At the r²SCAN level, a (001) slab of Sb1 Y1 Zr1 [I4/mmm] shows a work function of 2.4 eV.
According to r²SCAN, a (112) slab of Pd2 Y1 [Imma] has a work function of 3.8 eV.
According to r²SCAN, a (100) slab of Cd1 Ru1 Zr2 [Fm-3m] has a work function of 3.6 eV.
At the r²SCAN level, a (101) slab of B2 Ru2 Th1 [Fddd] shows a work function of 4.0 eV.
According to r²SCAN, a (111) slab of vanadium monoantimonide [Cmcm] has a work function of 4.6 eV.
At the r²SCAN level, a (111) slab of Pd2 Sc1 Y1 [Fm-3m] shows a work function of 3.2 eV.
According to r²SCAN, the (210) surface of Mn3AuN [Pm-3m] has a work function of 3.9 eV.
At the r²SCAN level, a (210) slab of Ni1 Y1 [Pm-3m] (spin-paired calculation) shows a work function of 3.3 eV.
At the r²SCAN level, a (114) slab of Ga2 Pd2 Y1 [I4/mmm] shows a work function of 3.9 eV.
At the r²SCAN level, a (10-12) slab of rhodium monoboride [P63/mmc] shows a work function of 5.0 eV.
At the GGA-PBE level, a (110) slab of antiperovskite Ca3SnO [Pm-3m] shows a work function of 1.9 eV.
According to GGA-PBE, a (210) slab of B2 CuBe has a work function of 4.6 eV.
According to r²SCAN, a (112) slab of Hf1 Si1 V1 [I4/mmm] has a work function of 4.4 eV.
At the r²SCAN level, a (10-10) slab of Hf1 P1 Zr1 [P63mc] shows a work function of 4.2 eV.
According to r²SCAN, a (110) slab of Au2 Nb3 [I4/mmm] has a work function of 4.7 eV.
According to r²SCAN, a (111) slab of L12 YPd3 [Pm-3m] has a work function of 4.0 eV.
At the r²SCAN level, a (111) slab of B2 ScCd [Pm-3m] shows a work function of 3.4 eV.
At the r²SCAN level, a (10-10) slab of hexagonal Laves phase YOs2 shows a work function of 3.1 eV.
At the r²SCAN level, a (105) slab of Al1 Nb4 [I4/mmm] shows a work function of 4.5 eV.
At the r²SCAN level, a (111) slab of Pd1 Rh1 Y2 [Fm-3m] shows a work function of 3.2 eV.
According to r²SCAN, the (20-21) surface of hcp Tc [P63/mmc] has a work function of 4.7 eV. In experiments on Tc (P63/mmc), the work function is 4.88 eV (polycrystal).
According to r²SCAN, a (221) slab of Pb3 Y1 [Pm-3m] has a work function of 3.7 eV.
At the r²SCAN level, a (111) slab of Al1 Y3 [Pm-3m] shows a work function of 3.5 eV.
According to r²SCAN, a (101) slab of C2 Mo1 Y1 [Pnma] has a work function of 2.6 eV.
At the GGA-PBE level, the (001) surface of BaAl2Ge2 [I4/mmm] shows a work function of 1.9 eV.
According to r²SCAN, the (111) surface of NbNiB [Cmcm] (no spin) has a work function of 4.5 eV.
At the r²SCAN level, the (211) surface of ZrZn [Pm-3m] shows a work function of 3.8 eV.
According to r²SCAN, a (111) slab of Ni1 P1 Rh1 [P4/nmm] (spin-paired calculation) has a work function of 5.0 eV.
According to r²SCAN, a (111) slab of CsCl-type ScPt has a work function of 3.5 eV.
At the r²SCAN level, a (131) slab of In1 Mg1 Sc1 [Cmmm] shows a work function of 4.0 eV.
At the GGA-PBE level, a (10-11) slab of hcp hafnium metal [P63/mmc] shows a work function of 4.0 eV. Measurements on Hf (hcp, P63/mmc) find a work function of 3.9 eV (photoemission).
At the r²SCAN level, the (110) surface of B2 RhGa [Pm-3m] shows a work function of 4.9 eV.